{"compound": "zinc-blende GaSb", "space_group": "F-43m", "system": "Al on Ga's site", "method": "DD-RSH-CAM", "single stable charge state of the dopant [e]": 0.00}